Simulation summary

## bare Si(100), with buckled dimers (p(2×2)), N atom (bonded to 2 C and Hf) of intact adsorbed HfCp(NMe2)3, coverage 0.85 per nm²
HSE06 ΔSCF on r2SCAN+rVV10 geometries results
remark: its lab check passed, but had no case like this; partly dissociated, with a bond stretched by over 18%
EB(N 1s) (adsorbate-free surface E_vac = 0, calibrated to one experimental line): 403.30 eV

## gas-phase dissociation SiH2(NMe2) → SiH(NMe2) + H
PBE0-D3(BJ)//ωB97X-D3(BJ) results
remark: not checked against measurements
D_0: 2.22 eV

## OH-terminated amorphous TiO2 (4.1 OH nm⁻²), reaction O-H* + MoO2Br2 → O-MoO2Br* + HBr, 1.46 nm² surface unit cell
ωB97M-V//r2SCAN+rVV10 results
remark: not checked against measurements; one patch of a glass that a learned potential made
reaction energy with the products still adsorbed, referenced to the separated reactants: -1.07 eV
reaction energy including product desorption, relative to the separated reactants: -0.60 eV
desorption energy of the gaseous by-product: 0.46 eV

## Cr on Mo's site beside a vacancy of S in free-standing monolayer 2H-MoS2
HSE06 results
equilibrium charge state at midgap: 0.00 e
maximum stable charge state: 1 e
lowest stable charge state: -1 e